Calculated properties

YScIn2N4 [I-4m2], (100) surface, 7.1 Å film by HSE06 => calculated Eg^dir 1.991 eV